BaLaZn2Si2 (barium lanthanum zinc silicide) [C2/m, monoclinic] was studied in LDA, where its density of states within about 0.4 eV of the Fermi level equals 0.541 states/eV per atom. Within HSE06, ZrScFePd [I4/mmm] is found to have a density of states within about 0.4 eV of the Fermi level of 0.551 states/eV per atom, a spin polarisation near the Fermi level of -1.52 % and a largest spin moment on one atom of 2.818 μB. Within rev-vdW-DF2, La6Zn4AlSi [I4/mmm] is found to have a density of states within about 0.4 eV of the Fermi level of 0.882 states/eV per atom. Within r2SCAN, MgY2ScN (magnesium yttrium scandium nitride) [P4/mmm, tetragonal] is found to have a density of states within about 0.4 eV of the Fermi level of 0.608 states/eV per atom. Within LDA, the Pt-Cu-Ag-Ga compound Pt4CuAgGa2 [Cmmm, orthorhombic] is found to have a density of states within about 0.4 eV of the Fermi level of 0.258 states/eV per atom. Ca2La4Pd5Pt [I4/mmm] was studied in r2SCAN+SOC, where its density of states within about 0.4 eV of the Fermi level equals 0.552 states/eV per atom. Within PBEsol, SrCu3O4 [P4/mmm] is found to have a density of states within about 0.4 eV of the Fermi level of 0.338 states/eV per atom, a spin polarisation near the Fermi level of 16.59 %, a shear modulus (Hill average) of 40.21 GPa, a Young's modulus (Hill average) of 105.6 GPa, an elastic constant C11 of 308.2 GPa and an elastic constant C12 of 146.1 GPa. Within LDA, Sc3Hf2ZrP6 (scandium hafnium zirconium phosphide) [C2/m, monoclinic] is found to have a density of states within about 0.4 eV of the Fermi level of 0.361 states/eV per atom. Within r2SCAN+SOC, CrTiAs2 [P-3m1] is found to have a density of states within about 0.4 eV of the Fermi level of 0.548 states/eV per atom, a largest spin moment on one atom of 3.125 μB and a largest orbital moment on one atom, in size of 0.010 μB. Pt3Pd3Ag3In2Ga [Cmm2, orthorhombic] was studied in HSE06, where its density of states within about 0.4 eV of the Fermi level equals 0.243 states/eV per atom. Within HSE06, LaRu2Ge2N [Fmmm, orthorhombic] is found to have a density of states within about 0.4 eV of the Fermi level of 0.263 states/eV per atom and a highest zone-centre vibration of the computed cell of 817.9 cm⁻¹. Within AM05, NbW4RuC6 (niobium tungsten ruthenium carbide) [P-6m2, hexagonal] is found to have a density of states within about 0.4 eV of the Fermi level of 0.317 states/eV per atom.